reaction NbCp(CO)4* → Nb(CO)4* + (Cp)* on Si-terminated NbSi2(10-12); rev-vdW-DF2 (remark: the barrier may be far too high, as the path may not begin at the reactant's lowest pose); Nb-C bond length in the transition state (breaking bond) 2.74 Å; imaginary frequency of the transition state (magnitude, rigid slab) 50 1/cm; Bader charge on the adsorbate in the transition state (net) -1.43 e; ZPE correction to the forward barrier -0.07 eV